Crystal; Symmetry; Functional; Computed E_g [eV]
monoclinic ordered Sn1.5Ge0.5SiN4; Pm, no. 6; revPBE+D3(BJ); 1.12
orthorhombic ordered Hf0.25Zr0.25Ti0.5N; Cmme, no. 67; r²SCAN; 0.00